DFT results

Within DFT (r2SCAN), the bound B–vacancy pair, with the vacancy on the C site, in V2AlC (P63/mmc, No. 194) (B adjacent to 6 V) is found to have a minimum B-V distance of 2.05 Å and an off-center displacement of B from the vacancy at the nearest ideal C site of 0.00 Å.